Computed values

We ran optB88-vdW//rev-vdW-DF2 on the reaction Cu(Me-amd)* → Cu(CH3NC(CH3)NCH2)* + H* on Al-terminated θ-CuAl2(001) precovered with 6.2 C2H5 per nm² (1.46 nm² cell, Me-amd: N,N'-dimethylacetamidinate) (remark: the same calculation in rev-vdW-DF2 missed its lab check on clean surfaces' barriers; the surface itself rearranges; the layer rearranges into a higher form than its reference, and a lower one may exist; the layer has a lower arrangement that the search missed) and found that its Ea from the adsorbed reactant is 1.68 eV.
We ran HSE06 on N on O's site next to Sn on Hf's site in monoclinic HfO2 in P21/c (charge +2, spin 1/2, on the O site with 3 Hf at a mean 2.08 Å, about C1 symmetry, nucleus: Sn with 6 O at 2.01 to 2.21 Å, part of the defect, 3.15 Å from the atom with the most spin) (remark: the isotropic part lacks core polarization) and found that its principal ¹¹⁹Sn hyperfine coupling constant of smallest magnitude is 0.11 MHz, its ¹¹⁹Sn hyperfine A-tensor eigenvalue with the second-largest absolute value is -0.11 MHz and its largest-magnitude ¹¹⁹Sn A-tensor principal component is -2.57 MHz.
When the Hf-vacancy pair (HfAl–VN) in wurtzite aluminum nitride (charge 0, spin 1, about Cs symmetry, nucleus: Al with 4 N at 1.87 to 1.90 Å, 5.31 Å from the atom with the most spin, mean of 2 alike) is calculated with HSE06, the ²⁷Al CQ is 1.92 MHz, the asymmetry parameter of the electric-field-gradient (EFG) tensor is 0.36, the Voronoi atomic spin population ρ is 0.009 electrons, the local s-channel spin population (PAW-sphere projection) is 0.003 electrons, the l = 1 component of the spin population in the atom's PAW sphere is 0.004 electrons and the d-projected spin magnetization within the atom's PAW sphere is 0.001 electrons.
When adsorbed AlH(CH3) on the aluminum-terminated (100) surface of RuAl already bearing 6.5 CH3 per square nanometer (1.07 nm² cell) is calculated with RPBE//rev-vdW-DF2 (remark: the same calculation in rev-vdW-DF2 missed its lab check on clean surfaces), the formation energy using bulk aluminum and the gas-phase CH4 molecule as references is 1.34 eV and the ΔE_ads relative to the clean surface (positive = weaker adsorption) is 0.80 eV.
When the etch step (*Ge)(*GeH)2GeF + HCl(g) → (*GeH)2GeClF + *GeH (HCl breaking the Ge-Ge back bond) on Ge(110):H (1 H per top Ge) (1.36 nm² cell) is calculated with transition-state theory on HSE06-D3(BJ)//r²SCAN+rVV10 (remark: r2SCAN+rVV10 missed its lab check on barriers), the decadic logarithm of the barrier-crossing frequency per vacant site in s⁻¹ from the gas at 1 Torr and 25 °C is -22.8, the decadic logarithm of the barrier-crossing frequency per vacant site in s⁻¹ from the gas at 1 Torr and 250 °C is -11.6, the decadic logarithm of the barrier-crossing frequency per vacant site in s⁻¹ from the gas at 1 Torr and 600 °C is -5.5, the log10(k/s⁻¹) for barrier crossing from the adsorbed state at 25 °C is -18.6, the log10(k/s⁻¹) for barrier crossing from the adsorbed state at 250 °C is -5.3 and the log10(k/s⁻¹) for barrier crossing from the adsorbed state at 600 °C is 1.8.
We ran LC-ωPBE-D3(BJ)/SMD//B3LYP-D4 with no outer waters on the binding of C3H2O4²⁻ to [La(C3H2O4)(H2O)8]⁺ in water to give [La(C3H2O4)2(H2O)7]⁻ and H2O (ligand, in any protonation state: malonate) (remark: the same calculation in ωB97M-V/SMD missed its lab check; the method's mean absolute error on like measurements is 10.4 log units) and found that its log10 of the association constant at 25 °C is 7.0.
When the reaction Ti(CH3)2Cp2* → Ti(CH3)2(Cp)* + (Cp)* on N/Ti-terminated TiN(100) is calculated with harmonic transition-state theory on r²SCAN+rVV10//rev-vdW-DF2 (remark: the same calculation in rev-vdW-DF2 missed its lab check on barriers; DFT didn't follow the whole path), the decadic logarithm of the forward rate coefficient in s⁻¹ at 200 °C is 1.2, the decadic logarithm of the forward rate coefficient in s⁻¹ at 300 °C is 3.2, the decadic logarithm of the forward rate coefficient in s⁻¹ at 400 °C is 4.6, the lg(k_rev/s⁻¹) at 300 °C, site-normalised, unit coverages is -9.0 and the log10 of the reactive sticking probability at 300 °C is -5.0.
We ran r²SCAN+rVV10 on polar orthorhombic (Pca21) HfO2 with Mg on 3.12% of the cation sites and W on 3.12% of the cation sites (stress-free, one quasi-random Hf30MgWO64 cell, single domain, axis 1 the long one and 3 along the polarization as counted from fluorite) (remark: not checked against measurements) and found that its piezoelectric stress constant e33 is -1.43 C/m2, its piezoelectric stress constant e31 is -1.90 C/m2, its piezoelectric stress constant e32 is -1.50 C/m2, its piezoelectric stress constant e15 is -0.29 C/m2 and its piezoelectric stress constant e24 is 0.63 C/m2.